{"compound": "β-gallia", "system": "Na replacing Ga, charge -1, spin 1/2, on the Ga site with 6 O at a mean 2.00 Å, about C1 symmetry, nucleus: Na with 6 O at 2.11 to 2.28 Å, part of the defect, 2.28 Å from the atom with the most spin", "method": "PBEsol on HSE06 geometries", "quadrupole coupling eQVzz/h of ²³Na [MHz]": 2.94, "net spin on the atom (in its Voronoi cell) [electrons]": 0.001}
{"compound": "α-quartz SiO2", "space_group": "P3221", "system": "interstitial Na, charge 0, spin 1/2, about C1 symmetry, nucleus: Na with 6 O at 2.18 to 2.42 Å, part of the defect, 2.71 Å from the atom with the most spin", "method": "PBEsol on HSE06 geometries", "remark": "this charge is never the stable one", "quadrupole coupling eQVzz/h of ²³Na [MHz]": -3.80, "net spin on the atom (in its Voronoi cell) [electrons]": 0.005}